Calculated properties

[r2SCAN meta-GGA] PtSiGe (space group Pmn21): formation energy = -0.38 eV per atom